1. La$_{2}$Ir$_{3}$CuSi$_{4}$ (#115): r²SCAN colour CIELAB (L*) 76, colour CIELAB (a*) 1, colour CIELAB (b*) 14, colour CIELAB (C*) 14
2. RaPb5S6 (C2/m): r2SCAN+rVV10 energy above hull 13 meV/atom, cohesive energy 3.90 eV/atom, density 7.24 g/cm³, formation energy with spin-orbit coupling -0.827 eV/atom
3. MgTe (R-3m): r2SCAN+rVV10 elastic constant (C11) 55.7 GPa, elastic constant (C12) 29.9 GPa, elastic constant (C13) 5.5 GPa, elastic constant (C33) 20.7 GPa, elastic constant (C44) 5.1 GPa, elastic constant (C14) -3.2 GPa
4. CsCa(NO$_{2}$)$_{3}$ (#146): r²SCAN field gradient Vzz (Cs) -0.90 ×10²¹ V/m², field gradient's asymmetry (Cs) 0.00, quadrupole coupling size (Cs) 0.074 MHz, highest NQR line (Cs) 0.016 MHz, field gradient Vzz (Ca) -0.37 ×10²¹ V/m², field gradient's asymmetry (Ca) 0.00
5. SrMg$_{9}$Ir$_{2}$ (#141): r²SCAN interband ε2 (3 eV) 8.3, interband ε2 (5 eV) 3.4
6. La$_{10}$Si$_{8}$N$_{3}$ (#189): r²SCAN shear modulus 45.5 GPa, Young's modulus 112 GPa, Poisson ratio 0.23, density 5.47 g/cm³, hydrostatic bulk modulus 68.6 GPa, universal anisotropy index 0.19
7. CaRhIrGe$_{2}$ (#119): r²SCAN (remark: metallic, and in good metals electrons carry most of the heat) bulk over shear modulus 1.75, longitudinal sound speed 4.90 km/s, transverse sound speed 2.79 km/s, mean sound speed 3.10 km/s, Debye temperature 353 K, minimum lattice thermal conductivity 0.85 W/(m K)
8. VMoRh$_{3}$ (#15): r²SCAN absorption of a small sphere in water (400 to 700 nm) 6.6 μm²/μm³, absorption of a small sphere in water (700 to 1350 nm) 2.8 μm²/μm³
9. Sr$_{6}$Bi$_{2}$PSe (#14): r2SCAN+rVV10 electrons per atom (filled shells, Se 4p) 5.4, band centre from the Fermi level (filled shells, Se 4p) -4.08 eV
10. MnZn$_{6}$Ga (#38): r²SCAN mean Bader charge (Mn) 0.44 e, mean Bader charge (Zn) -0.04 e, mean Bader charge (Ga) -0.21 e
11. MnFe$_{5}$Al$_{6}$ (#65): r²SCAN net magnetic moment 0.04 μB per atom
12. Cu2SnSeS2 (Cmc21): r²SCAN electrons per atom (filled shells, Cu 3d) 9.7, band centre from the Fermi level (filled shells, Cu 3d) -2.18 eV, electrons per atom (filled shells, Sn 5s) 1.3, band centre from the Fermi level (filled shells, Sn 5s) -8.98 eV, electrons per atom (filled shells, Sn 5p) 2.0, electrons per atom (filled shells, Se 4p) 4.6